compound, system, theory, remark, result
Al(C2H5)Cl2 adsorbed on Al/Ni-terminated NiAl(110), -, rev-vdW-DF2, -, shortest bond from adsorbate Al to surface Ni 2.37 Å; shortest bond from adsorbate Al to surface Al 3.10 Å; shortest bond from adsorbate Cl to surface Al 2.45 Å; Al-C bond length within the adsorbate 1.97 Å; C-C bond length within the adsorbate 1.53 Å; Al-Cl bond length within the adsorbate 2.31 Å
(10-10) face of AlN whose topmost Al atoms each carry one NH2 and whose topmost N atoms each carry one H, "band of the Al-N stretch of NH2 bonded to Al (mixed with the motion of the slab's own bonds; 2 modes per cell) at the reacting site before the step N-H* + HfCl4 → N-HfCl3* + HCl, 0.9 nm² cell", r2SCAN+rVV10, -, harmonic wavenumber of the band's lowest mode 710 cm-1; harmonic wavenumber of the band's highest mode 716 cm-1
"thermally activated ALD of ruthenium on Ru(0001) using Ru(η6-C6H5Et)(η4-1,3-C6H8)/O2 cycles", "doses: 10 Pa for 2 s then 100 Pa for 10 s, with 5 s purges, PhEt: ethylbenzene, chd: 1,3-cyclohexadiene", a mean-field microkinetic model on r2SCAN+rVV10//rev-vdW-DF2 (worse than guessing on published processes), "this model missed its lab check; the model has no sink for the precursor's carbon, so any that stays limits growth; self-limited growth", net Ru growth per cycle (400 °C) 2.6 atoms/nm²
Cu at the Σ13 (510)[001] symmetric tilt grain boundary in bcc Mo, "substituting for Mo 2.2 Å from the boundary plane, one solute atom per 0.76 nm²", r2SCAN, this method missed its lab check, segregation energy from a substitutional site in bulk Mo (negative if bound) -0.41 eV